Simulation summary

At the HSE06+D3(BJ) level, Hf1 S1 Se9 Zr4 (space group Cm) (remark: doubtful: it includes the strain energy of another functional's geometry) shows an energy of mixing from Hf5SSe9 and Zr5SSe9 in the Cm structure of -0.774 meV/atom.
At the rev-vdW-DF2 level, Hf2Zr3SSe9 (space group Cm) shows an energy of mixing from Hf5SSe9 and Zr5SSe9 in the Cm structure of -0.074 meV/atom.